CaSO₄ (P6̄), compare: structure by RPBE against the same structure relaxed again => energy in RPBE above the lower structure in its try's report 517 meV per atom